## amorphous InGaZnO_x (In/Ga/Zn molar ratio 2/3/1), Ga atom (bonded to 4 O; 3.24 Å from the defect) at interstitial H (charge +1; as a hydroxyl; nearest metals Ga at 2.4 Å, Ga at 2.5 Å, Ga at 3.2 Å, Ga at 3.2 Å and In at 3.5 Å)
r²SCAN results
remark: such values missed their lab check; a learned potential made the glass; includes a lasting rearrangement of the glass
C_Q(⁷¹Ga): 22.0 MHz
electric field gradient asymmetry parameter: 0.39

## wurtzite AlN (space group P63mc, No. 186), (V_Al–Si_Al) defect complex, charge +1, spin 3/2, about C1 symmetry, nucleus: Si with 4 N at 1.70 to 1.79 Å, part of the defect, 5.02 Å from the atom with the most spin
PBEsol on HSE06 geometries results
remark: the ground state is unsure
net spin within the atom's Voronoi cell: 0.003 electrons

## hydroxylated monoclinic HfO2(001) surface (7.6 bridging OH/nm²), intact adsorbed H2S, areal coverage of 0.95 per square nanometer
r²SCAN on r²SCAN+rVV10 geometries results
ΔVL on adsorption with respect to the adsorbate-free substrate: -0.19 eV

## diamond cubic Si (space group Fd-3m, No. 227), (Li_i–In_Si) defect complex, charge 0, C3v symmetry, atom: the defect's Li, with 9 Si and 1 In as neighbours
r²SCAN results
highest local vibrational mode (LVM) frequency with only this atom allowed to move: 418 cm⁻¹
second-highest vibrational wavenumber from the single-atom partial Hessian (all other atoms frozen): 371 cm⁻¹
Einstein wavenumber along the softest principal axis (all other atoms fixed): 368 cm⁻¹
Einstein frequency along the stiffest axis (all other atoms fixed, 64-site supercell, single k-point): 419 cm⁻¹

## an In dangling bond (backed by two As and one O) near the interface of Al2O3 on In-terminated InAs(001), 0.7 Å into the InAs from interface 2, the lower cation-terminated (001) face of InAs against Al2O3, total charge 0, reaction: In• + H2O → In-OH + H
LC-ωPBE results
remark: one path at one site in one model; the released atom ends up bonded, not free; an end point may not be fully relaxed; the products have a lower arrangement; not checked against measurements
reverse reaction barrier: 0.02 eV

## Co monomer at an A step (square microfacet) on Ag(111)
r²SCAN+rVV10 results
remark: this method missed its lab check on metal adatoms
adsorption energy at the step foot, relative to the free atom (negative = bound): -3.321 eV

## ordered Hf0.5Zr0.5O2 (space group Pc, No. 7), (Y_Zr–Sc_Hf) defect complex, polar orthorhombic phase, Hf and Zr in alternate (001) planes, charge -1, spin 1/2, about C1 symmetry, nucleus: Zr with 7 O at 1.99 to 2.27 Å, 3.13 Å from the atom with the most spin
PBEsol on HSE06 geometries results
remark: this charge is never the stable one; the isotropic part lacks core polarization
axial hyperfine parameter b of ⁹¹Zr (defined by A∥ = a + 2b): -0.40 MHz

## Pca2₁ HfO2 with Sc on 6.25% and W on 3.12% of the cation sites, σ = 0, Hf29Sc2WO64 SQS (one configuration), homogeneous P reversal through P4_2/nmc
r²SCAN results
remark: not checked against measurements
barrier height for polarization switching: 76.7 meV per formula unit
energy difference between the reversed and initial states at fixed dopant positions: -2.0 meV per formula unit
switched charge density along c divided by two (Ps): 51.7 μC/cm²

## alpha-cristobalite SiO2 (101) surface carrying 4.9 × 10¹⁴ single silanols/cm², band of the skeletal bend at C bonded to three C and Ru (2 modes per cell) at the reacting site before the step O-Ru(EtCp)* + N2H4 → O-Ru(NHNH2)* + EtCpH (earlier: Ru(EtCp)(dmpd) binds at O-H and loses dmpd as Hdmpd; dmpd = 2,4-dimethylpentadienyl), in-plane cell area of 1.6 nm²
GGA-PBEsol results
remark: such values missed their lab check in r2SCAN+rVV10; another conformer than in r2SCAN+rVV10
intensity-weighted band center in the harmonic approximation: 589 cm⁻¹

## O-covered W(110) (0.50 ML, threefold sites, 2×1), surface O atom (bonded to 3 W, and to Si of the adsorbate; 0.3 Å above the adsorbate-free surface's top heavy atom) beside the adsorbed product of the step SiMe3(NMe2) → SiMe3* + NMe2*, areal coverage of 0.88 per square nanometer
PBEsol ΔSCF on r²SCAN+rVV10 geometries results
remark: its lab check passed, but had no case like this; the product may have lower forms
O 1s binding energy (referenced to the Fermi level, calibrated to one measured line): 531.90 eV

## HCOOH* → CHOH* + O* on Ir(211) with 1.6 hfac ligands per nm² preadsorbed, 1.82 nm² cell, hfac: hexafluoroacetylacetonate
harmonic transition-state theory on RPBE//rev-vdW-DF2 results
remark: any barrier to entering the layer is left out
log10 of the reactive uptake coefficient at 300 °C, excluding site blocking by the layer: -8.0

## homogeneous gas-phase protolytic reaction between MoO(CH3O)3Cl and CH3OH producing MoO(CH3O)4 and HCl
transition-state theory with Eckart tunneling on ωB97M-V//ωB97X-D3(BJ) results
remark: this method missed its lab check on rates
base-10 logarithm of the limiting high-pressure rate constant k∞ in cm³ molecule⁻¹ s⁻¹ at 100 °C: -15.7
base-10 logarithm of the limiting high-pressure rate constant k∞ in cm³ molecule⁻¹ s⁻¹ at 200 °C: -15.6
base-10 logarithm of the limiting high-pressure rate constant k∞ in cm³ molecule⁻¹ s⁻¹ at 300 °C: -15.4
base-10 logarithm of the limiting high-pressure rate constant k∞ in cm³ molecule⁻¹ s⁻¹ at 400 °C: -15.3

## 6-atom bismuth cluster supported on monolayer PtSe2 in the 1T phase, lowest-energy isomer identified, without surface reaction
rev-vdW-DF2 results
remark: the same calculation in r2SCAN+rVV10 missed its lab check
energy gain per atom on clustering of isolated adatoms (positive if clustering is favourable): 1.56 eV
single-atom removal energy, referenced to an isolated adatom on the surface: 1.81 eV
energy released per atom on forming the adsorbed cluster from free gas-phase atoms (positive if exothermic): 2.42 eV
fragmentation energy, N → 4 + 2 atoms, both fragments adsorbed: 1.17 eV
fragmentation energy, N → 3 + 3 atoms, both fragments adsorbed: 1.69 eV

## beta-Ga2O3 (space group C2/m), Be on Ga's site next to Li on Ga's site, in its lowest form at each charge
r²SCAN results
remark: not checked against measurements
Ω_rel for q = -2 with EF at the valence-band maximum: -2.9 Å^3
charge-state -2 relaxation volume, Fermi level pinned to the conduction band edge: -17.4 Å^3

## nitrogen vacancy near the interface of silicon (001) with Si3N4, d_int = 0.3 Å (in a-Si3N4, from interface #1)
r²SCAN results
remark: one site in one model; shallow levels aren't counted; the defect moves or rebonds away from this site
equilibrium charge state for any Fermi level position in the Si gap: 1 e

## α-Al2O3, point defect C_O, net magnetization 1 μB (q = +5), 0 μB (q = +4), metastable geometry for q = +4
HISS results
remark: it has rearranged away from the named sites; one charge is never the lowest (negative U); the same atoms are lower as another defect; an unsure charge correction; such barriers missed their lab check, and real ones can be far lower
Eb,p (classical, CC diagram, q = +4 before capture): 0.14 eV
Marcus barrier height for hole trapping at the defect with charge +4: 0.14 eV

## α-quartz GeO2, (Y_Ge–Si_Ge) defect complex, charge -1, C1 symmetry, local vibrational mode: the 6th highest of 7, in a phonon gap
r²SCAN results
remark: its lab check passed, but had no case like this; the structure may be metastable in r2SCAN
²⁸Si→³⁰Si isotope shift of the harmonic frequency for the defect's Si atom: -3.3 cm⁻¹

## amorphous InGaZnO_x (In/Ga/Zn molar ratio 2/1/1), In atom (bonded to 4 O and 1 H; to 5 O without the defect; 1.86 Å from the defect) at an O vacancy holding two H (charge 0; as two H on metals; the missing O was bonded to 1 In, 2 Ga and 1 Zn; nearest metals Ga at 1.7 Å, Zn at 1.8 Å, In at 2.2 Å, Ga at 3.1 Å and In at 3.7 Å)
HSE06 on r²SCAN geometries results
remark: such values missed their lab check, which had only other elements; a learned potential made the glass
¹¹⁵In nuclear quadrupole coupling constant (C_Q): 230 MHz

## a-InGaO (In:Ga = 2:1), In atom (neighbours O at 2.04, 2.06, 2.09, 2.17 and 2.54 Å; nearest metal Ga at 3.10 Å; 2.18 Å from the defect) at an O vacancy (charge +2; the missing O was bonded to 4 In; nearest metals In at 2.1 Å, In at 2.2 Å, In at 2.4 Å, In at 2.7 Å and In at 3.2 Å)
r²SCAN ΔSCF results
remark: not checked against measurements; a learned potential made the glass; without the cell's charged background, about 0.2 eV higher per unit of positive charge
ΔEB(In 3d) with respect to the pristine-film In average: 0.33 eV

## H/Ge(001)-(2×1), H-covered everywhere but the reaction site, reaction CH3* + H* → CH4(g) (recombinative desorption) at facing atoms of two dimer rows (Ge-CH3 and Sn-H), A = 2.56 nm² per surface cell
transition-state theory on r²SCAN+rVV10 results
remark: this method missed its lab check on barriers
log10[k(300 °C)/s⁻¹]: -4.4
log10[k(400 °C)/s⁻¹]: -1.8
log10[k(500 °C)/s⁻¹]: 0.2

## tantalum nitride TaN (space group P-62m, No. 189), C_i migration, ground state C_N with the N atom pushed out, slow direction lying in (001)
PBEsol + harmonic transition-state theory on rescaled r²SCAN geometries and vibrations results
remark: not checked against measurements; the lowest interstitial has a host atom off its site, which may take a high barrier to reach; in the undisturbed crystal it would dissolve less, bind to vacancies much more strongly and perhaps move faster; one saddle of the network is mostly a move of host atoms, with an assumed prefactor; a lower path may have been missed; most of the impurity would be trapped at vacancies, so a measured diffusivity would be lower; reaching this path from the most stable site may cost more
common logarithm of the diffusion constant in m² s⁻¹ at 100 °C: -71.4
common logarithm of the diffusion constant in m² s⁻¹ at 400 °C: -42.3
common logarithm of the diffusion constant in m² s⁻¹ at 800 °C: -28.9
Arrhenius activation energy Ea of diffusion at 400 °C: 4.83 eV
common logarithm of the diffusion frequency factor D₀ in m²/s at 400 °C: -6.1

## HCl-dosed hydroxylated m-ZrO2(001), 7.5 bridging OH/nm² before dosing and 1.9 HCl/nm² adsorbed, surface area of 1.07 nm² per cell
r²SCAN+rVV10 results
average Bader charge, before surface modification, on surface O atoms that receive 1 added H: -1.25 e
average Bader charge on surface O atoms with 1 added H, after surface modification: -1.29 e
mean O–Zr back-bond length before modification, for back bonds that stay intact, surface O bonded to 1 of the added H: 1.991 angstrom
final mean length of surviving O–Zr back bonds at surface O coordinated by 1 added H: 2.149 angstrom

## a shorted capacitor of tetragonal (P4mm) PbZr0.5Ti0.5O3 (001) between Ir-ended IrAl(001) electrodes, 16 cation planes thick, ending in (Zr,Ti)O2 below and PbO above, ordered alloy, CsCl-type IrAl strained to fit the film, abrupt single-domain model, polarized away from the top interface
TASK on r²SCAN+rVV10 geometries results
remark: not checked against measurements; the electrode is strained by up to 5.7%; carriers spilled into the film in r2SCAN+rVV10, so barriers and fields reflect a pinned band edge, not the interface
E⊥ in the film (normal to the film plane, negative if opposing P): -5.3 MV/cm

## 2H-MoTe2 (P63/mmc) substitutionally doped with bromine to 5.4×10²⁰ cm⁻³ (2.08% of the tellurium sites), bulk layered material, dopants in the neutral charge state, periodically repeated, pristine-host r2SCAN+rVV10 cell, Cs (m) point symmetry at the dopant site, without SOC
TASK on r²SCAN+rVV10 geometries results
remark: not checked against measurements; another form is close in energy, and other methods may prefer it; one dopant per cell can't show mixed charge states
number of delocalized host-band carriers per dopant atom: 0.00